Calculated properties

bare rutile SnO2(110), ordered monolayer of the phosphonic acid C6H7O3P (R-PO(OH)2 → RPO3H* + H*, R = phenyl, H* on a surface anion)
functional: optB88-vdW on rev-vdW-DF2 geometries
remark: this kind of calculation missed its lab check; sensitive to the slab's thickness; at one density or more, not every molecule is bonded to the surface; at one density or more, protons moved, so the layer isn't quite the equation's product; at one density or more, a proton has passed between the heads, so the equation gives their average form
molecular areal density of lowest energy per molecule (candidates 2.33, 3.11 and 4.66): 2.33 molecules/nm²

gaseous YEt2(NH2), name: amidodiethylyttrium
functional: ωB97M-V//ωB97X-D3(BJ)
proportion of C 2p character in the vertically ionised molecular orbital: 70 %
proportion of Y 4d character in the vertically ionised molecular orbital: 12 %
proportion of H 1s character in the vertically ionised molecular orbital: 8 %
proportion of C 2s character in the vertically ionised molecular orbital: 5 %
share of the vertical-ionization hole orbital not accounted for by the isolated atoms' occupied shells: 4 %
root-mean-square orbital radius r_rms of the electron removed by vertical ionization: 2.2 Å

WF6 adsorbed on AlN(0001), with three F for every four top Al atoms, coverage 1.00 per nm², intact
functional: RPBE-D3//r2SCAN+rVV10
remark: not checked against measurements; the slab has an unscreened polarization field; a bond of the surface opens
E_slab+ads − E_slab − E_ads,free: -1.50 eV

perovskite cell of 8 SrTiO3 units with 4 of its strontium atoms replaced by calcium, one special quasirandom structure, (111) film biaxially strained by -2%, space group P1, pseudocubic a ≤ b ≤ c
functional: GGA-PBEsol
remark: not checked against measurements
a: 3.817 Å
lattice constant b: 3.822 Å
lattice parameter c: 3.831 Å
formula-unit volume: 55.85 Å^3

bare β-Ga2O3(010), etch step *GaBr2 + HBr(g) → *GaBr2-Br + H (on 1 O) (HBr splitting its H-Br bond; once the site has reacted with 2 HBr), 1.37 nm² cell
functional: r2SCAN+rVV10
remark: the surface is metastable, as it has a lower form
position of the slab's highest filled level prior to reaction, with the vacuum level set to zero: -6.45 eV
lowest unoccupied level of the slab relative to the vacuum level before reaction: -4.55 eV

monoclinic hafnium dioxide [P21/c], tantalum-calcium pair (TaHf–CaHf), charge -1, atom: O with 1 Ta at 1.96 Å, 1 Hf at 2.01 Å and 1 Ca at 2.21 Å, 2.0 Å from the defect
functional: HSE06 ΔSCF on r2SCAN geometries
remark: such values missed their lab check
oxygen 1s core-electron binding energy minus its value at the same site in the defect-free lattice: -0.28 eV
O 1s XPS chemical shift vs. the mean of all oxygen sites in the defect-free crystal: -0.54 eV

cleavage of the Zr–O bond of the zirconium silicate cluster model ZrF3-OSi(OH)3 by HF2⁻ in water, 3 additional explicit water molecules, 1 M etchant, pathway in which the metal first binds the incoming group
functional: ωB97M-V/SMD//B3LYP-D4
remark: this method missed its lab check; includes the metal's uptake of water; the metal may hold too few waters; forms with a further bridge, which can be much lower, were left out
Gibbs free energy of the fourth transition state (Zr-O bond cleavage) relative to the separated reactants at 25 °C: -96.0 kJ mol⁻¹
relative Gibbs energy of the post-reaction complex (25 °C, separated reactants as zero): -131.1 kJ mol⁻¹

reaction IrCp(CO)2* → Ir(CO)2* + (Cp)* on Ir(111) precovered with 3.7 NH per nm², periodic surface cell of 1.61 square nanometres
functional: RPBE//rev-vdW-DF2
remark: an adsorbate's ring lies on the surface, and has nearly left its metal; the layer has a lower arrangement that the search missed; the search may have missed a lower arrangement of the layer
forward activation barrier from the adsorbed reactant: 0.44 eV

clean α-Al2O3(0001), Cl atom (in Cl5W; bonded to W; one of 3 alike) of reacted WCl6 (split into Cl5OW (with O from the slab, on Al) and Cl (on Al)), areal coverage of 0.73 per square nanometer
functional: PBEsol ΔSCF on r2SCAN+rVV10 geometries
remark: not checked against measurements; other products may be lower; less sure, as electrons probably drifted into a level that the hole pulls down
Cl 2p3/2 XPS chemical shift referenced to the Cl atom bonded to W in the free WCl6 molecule: -1.09 eV

β-Si3N4(0001) surface terminated with 6.0 NH2 and 6.0 NH per nm², band of the antisymmetric C-H stretch of CH3 bonded to N (mixed with the antisymmetric C-H stretch of CH3 bonded to C; the higher in wavenumber of 2 such; 2 modes per cell) at the reacting site after the step N-H* + Mo(NtBu)2(NMe2)2 → N-Mo(NtBu)2(NMe2)* + HNMe2, slab model with a cell area of 1.5 nm²
functional: GGA-PBEsol
remark: the product may have lower forms
average length of the stretching bonds: 1.103 Å

oxygen-vacancy–hydrogen complex near the interface of an amorphous HfO2 film on amorphous SiO2, 2.0 Å into the a-HfO2 from interface 1
functional: r²SCAN
remark: one site in one model; a metastable level in HSE06; the glass itself may hold the carrier; the passivant doesn't stay bonded at the defect; a nearby site is lower; a lower state of another sort isn't counted; the same calculation in HSE06 missed its lab check
defect level (+2/+1) above EV of a-HfO2: 0.18 eV

amorphous Ga-Zn oxide (Ga:Zn = 1:1), O atom (bonded to 3 Ga; 3.77 Å from the defect) at interstitial H (charge -1; as a hydroxyl; nearest metals Zn at 2.2 Å, Ga at 2.5 Å, Zn at 2.5 Å, Zn at 2.7 Å and Ga at 3.0 Å)
functional: LAK on r2SCAN geometries
remark: such values missed their lab check; a learned potential made the glass; metals trap two of the electrons
¹⁷O quadrupole coupling C_Q (eQV_zz/h): 5.61 MHz

amorphous indium zinc oxide with an atomic In:Zn ratio of 1:3, H atom (of a hydroxyl; nearest O at 1.005 and 1.66 Å; its O has Zn at 2.04 Å (which has 4 O), Zn at 2.05 Å (4 O), In at 2.21 Å (6 O)) at interstitial H (charge +1; as a hydroxyl; nearest metals Zn at 2.3 Å, Zn at 2.4 Å, In at 2.7 Å, Zn at 2.9 Å and Zn at 3.2 Å)
functional: r²SCAN
remark: such values missed their lab check, which had only other elements; a learned potential made the glass; includes a lasting rearrangement of the glass
²H quadrupole coupling constant C_Q: 0.185 MHz
asymmetry ηQ of the quadrupole coupling tensor: 0.03

gaseous GaMe2(dmae), name: (2-dimethylaminoethoxo)dimethylgallium
functional: binary-encounter-Bethe (BEB) theory on Hartree-Fock orbitals with an ωB97M-V threshold
remark: this method missed its lab check
maximum total EI cross section: 22.3 Å²

rutile germanium oxide [P42/mnm], vacancy-antimony pair (VGe–SbGe), charge -2, spin 1/2, about C1 symmetry, nucleus: Ge with 6 O at 1.74 to 1.96 Å, 1.91 Å from the atom with the most spin
functional: PBEsol on HSE06 geometries
⁷³Ge quadrupolar coupling constant: 30.2 MHz
spin density integrated over the atom's Voronoi cell: -0.006 electrons

Al(dmap)(CH3)2 adsorbed on Al-terminated NiAl(100), dmap: 1-dimethylamino-2-propoxide
functional: rev-vdW-DF2
remark: some starts fell apart, so it may be short-lived
ΔZPE of adsorption: 0.01 eV
ΔΦ_ads at an area of 1.49 nm² per adsorbate: -0.99 eV
highest harmonic wavenumber of the adsorbate: 3026 1/cm

gas-phase ligand exchange Ir(acac)3 + BH3 → IrH(acac)2 + BH2OC(CH3)(CHC(CH3)(O)), acac: acetylacetonate
functional: transition-state theory with Eckart tunneling on ωB97M-V//ωB97X-D3(BJ)
remark: not checked against measurements
log10 of the bimolecular rate constant in cm³/(molecule·s) at 100 °C (high-pressure limit): -16.6
log10 of the bimolecular rate constant in cm³/(molecule·s) at 200 °C (high-pressure limit): -15.9
log10 of the bimolecular rate constant in cm³/(molecule·s) at 300 °C (high-pressure limit): -15.4
log10 of the bimolecular rate constant in cm³/(molecule·s) at 400 °C (high-pressure limit): -15.0

water attack on the Si-O bond of Si(C6H5)(OH)2-OSiH3 that cleaves it with H3PO4 assistance, in aqueous solution (cluster model of a low-k dielectric or silane monolayer), explicit solvation by 3 further H2O, 1 mol dm⁻³ etchant, by an associative mechanism
functional: r2SCAN-D4/SMD//B3LYP-D4
remark: this method missed its lab check; in ωB97M-V/SMD it lies below a neighboring minimum, so is no barrier from that side
Gibbs free energy change from the isolated reactants to the second transition state (involving 2 H transfers) at 25 °C: 68.7 kJ mol⁻¹
Gibbs free energy of TS3 (Si-O bond cleavage and H transfer) relative to the separated reactants at 25 °C: 68.0 kJ mol⁻¹

single Pt adatom at a close-packed step of Al(100)
functional: transition-state theory on PBEsol with r2SCAN+rVV10's prefactor
remark: the same calculation in r2SCAN+rVV10 missed its lab check on barriers; the prefactor is assumed, and may be tenfold off
hopping rate per path along the step edge, at its foot, at 25 °C: 0.22 s⁻¹
hopping rate per path along the step edge, at its foot, at 100 °C: 99 s⁻¹
hopping rate per path along the step edge, at its foot, at 250 °C: 100000 s⁻¹
hopping rate per path along the step edge, at its foot, at 400 °C: 4.8e+06 s⁻¹

HF* → F* + H* on Si-terminated NbSi2(10-12) with 16.3 F/nm² preadsorbed, periodic surface cell of 1.53 square nanometres
functional: optB88-vdW//rev-vdW-DF2
remark: the same calculation in rev-vdW-DF2 missed its lab check on clean surfaces' barriers; the layer has a lower arrangement that the search missed; the barrier may be too high, as the path starts above the reactants' lowest state; the surface itself rearranges; the layer rearranges into a higher form than its reference, and a lower one may exist; may include a further rebuilding of the surface
ETS − E(gas-phase reactant): 1.01 eV
change in apparent activation energy relative to the clean surface, both measured from the gas phase: 1.09 eV

zinc(II) oxide, lithium-silver pair (Li_i–Ag_Zn), charge +1, spin 1/2, about Cs symmetry, nucleus: O with 1 Li at 1.83 Å, 3 Zn at 1.98 to 2.03 Å and 1 Ag at 2.38 Å, 2.38 Å from the atom with the most spin, mean of 2 alike
functional: PBEsol on HSE06 geometries
a_iso(¹⁷O): -12.1 MHz
anisotropic part b of the ¹⁷O hyperfine interaction (A∥ = a_iso + 2b): -11.5 MHz
¹⁷O quadrupolar coupling constant CQ: 1.34 MHz
spin density integrated over the atom's Voronoi cell: 0.071 electrons

Si-doped m-Hf0.25Zr0.75O2 (P21/c), 3.12 cat% Si, fully relaxed, single Zr24Hf7SiO64 SQS
functional: r²SCAN
mean static dielectric constant at fixed strain: 19.0
lowest principal static dielectric constant at constant strain: 16.0
intermediate principal component of the static permittivity tensor (clamped): 19.6
maximum principal static dielectric constant, strain-clamped: 21.5

CNH2 adsorbed on Mo/Si-terminated tetragonal MoSi2(110)
functional: optB88-vdW//rev-vdW-DF2
remark: the same calculation in rev-vdW-DF2 missed its lab check
formation energy relative to CH4(g), NH3(g) and H2(g): 0.80 eV

rhombohedral lanthanum aluminum oxide, germanium-on-lanthanum substitution (GeLa)
functional: r2SCAN with HSE06 band edges
remark: r2SCAN misplaces the host's 4f levels; the host's gap may be too narrow; this method missed its lab check
(+/-) level relative to the valence band maximum: 2.01 eV
(+/-) level's depth below the conduction band minimum: 3.31 eV

Ti2AlC [P63/mmc], interstitial F, most stable site, F next to 3 Al and 2 Ti, F taken from HF with release of H2
functional: r2SCAN+rVV10 on rescaled r2SCAN geometries
remark: not checked against measurements
solution energy without ZPE correction: -0.50 eV
ΔE_sol (with r2SCAN ZPE correction): -0.57 eV

6L MoS2 (AbA/CaC/AbA/BcB/AbA/BcB), stacking sequence read from the bottom up, capital letters denote anions
functional: r2SCAN+rVV10
remark: not checked against measurements
projected weight of the highest-energy valence band state on layer 6 from the bottom: 5 %
K-point conduction-band minimum (CBM) measured from the upper-surface vacuum level: -4.499 eV
fraction of the CBM state localized on layer 1 from the bottom: 0.00 %
fraction of the CBM state localized on layer 2 from the bottom: 100 %
fraction of the CBM state localized on layer 3 from the bottom: 0.00 %
fraction of the CBM state localized on layer 4 from the bottom: 0.00 %

amorphous InGaZnO4 (cooled at 270 K/ps), O atom (of a hydroxyl; neighbours Zn at 2.04 Å (which has 5 O), In at 2.22 Å (6 O); H at 0.972 Å; 0.97 Å from the defect) at interstitial H (charge +1; as a hydroxyl; nearest metals Zn at 2.5 Å, Ga at 2.6 Å, In at 2.6 Å, Zn at 2.9 Å and In at 3.1 Å), 1 eV broadening, energy scale calibrated to ZnO's measured peak
functional: r2SCAN with a full core hole
remark: not checked against measurements; a learned potential made the glass
maximum cross-section σ_max of the 1st of 2 O K-edge absorption peaks: 1.47 Mb
σ_peak (O K-edge, 2nd of 2 peaks): 0.93 Mb

the gas-phase protolysis MoI4 + N2H4 → Mo(NH2NH)I3 + HI
functional: ωB97X-D3(BJ)
ΔS‡(298 K, 1 bar) from separated reactants on the triplet surface: -155.0 J/(mol K)
vibrational zero-point energy of the triplet transition state relative to that of the isolated reactants: -10.3 kJ mol⁻¹

an O vacancy in amorphous In2O3 (in cells of 150 atoms), mean over sites, Fermi level at the conduction band minimum, against ½O2
functional: r²SCAN
remark: a learned potential made the glass; not checked against measurements; some of its traps are shallow in r2SCAN, and may ionise in a larger cell
energy of formation for charge state 0: 3.41 eV

amorphous InGaZnO4 capped with amorphous Al2O3, Al atom (bonded to 4 O at 1.73 to 1.82 Å; 3.0 Å from the defect's centre; 5.4 Å into the amorphous Al2O3 from the interface) at In on Al's site (charge 0; 5.1 Å into the amorphous Al2O3 from the interface) in a stack
functional: r2SCAN ΔSCF on HSE06 geometries
remark: atoms' shifts narrowly missed their lab check; one small model of the interface; the frozen core made Al's shifts 12% off in test molecules
Al 2p core-level shift with respect to the mean binding energy in the interior of a-Al2O3 without the defect: -0.02 eV

amorphous In-Ga-Zn-O (In:Ga:Zn = 4:2:3), O atom (bonded to 1 In and 2 Zn; to 1 In, 1 Ga and 2 Zn without the defect; 2.81 Å from the defect) at an O vacancy holding one H (charge -1; as H on metal; the missing O was bonded to 1 In, 1 Ga and 1 Zn; nearest metals Ga at 1.8 Å, Zn at 2.5 Å, In at 2.6 Å, Zn at 3.0 Å and In at 3.5 Å)
functional: HSE06 on r2SCAN geometries
remark: such values missed their lab check; a learned potential made the glass; it may ionize in a larger cell; metals trap two of the electrons, and in HSE06 such forms are almost never as stable as charge +1
¹⁷O quadrupole coupling C_Q (eQV_zz/h): 4.03 MHz

α-cristobalite SiO2(101) with 4.9 single silanols per nm², band of the free O-H stretch of hydrogen-bonded OH2 bonded to La (one mode per cell) at the reacting site after the step La-O-H* + Hf(NMe2)4 → La-O-Hf(NMe2)3* + HNMe2 (earlier: LaCp3 binds at O-H and loses Cp as CpH, then H2O replaces the grafted group's Cp with OH, releasing CpH (twice)), 1.6 nm² cell
functional: r2SCAN+rVV10
remark: such values missed their lab check in r2SCAN+rVV10; other bonds also changed, which the equation doesn't show; the product may have lower forms
harm. freq.: 3842 1/cm
harmonic frequency with H replaced by D: 2799 1/cm